First-principles data

| Formula | System | Method | Remark | Energy stored in the relaxed damage [eV] |
|---|---|---|---|---|
| SiO₂ | knocked-on oxygen atom, α-quartz structure, bonded to 2 Si, 180-atom cell at 0 K, kicked along [1 -0.75 -0.25 0.2], 66° from pointing at a bonded neighbour, on a line that passes 1.4 Å from the O atom 3.0 Å ahead, one trajectory after a recoil of 17.2 eV | RPBE on r²SCAN geometries | not checked against measurements | 7.37 |